DFT results

first TS of aqueous H2O2-mediated Ga-Sb bond oxidation in the GaSb model cluster Ga(OH)2(H2O)-SbH2, 3 further explicit waters, etchant at 1 mol/L, multistep oxidation; at this point: Ga-O forms, Ga-O breaks and 3 H transfers | B3LYP-D4/C-PCM | Ga-Sb bond distance (bond to the leaving group) 2.640 Å | abs(ν_imag) 698 cm^-1 | length of the forming Ga–O bond 2.034 Å | forming bond–leaving group bond angle 97 degrees